Simulation summary

Calculations on AsB3PSb (P3m1) with RPA@r2SCAN yield a heat of formation of -0.03 eV atom⁻¹.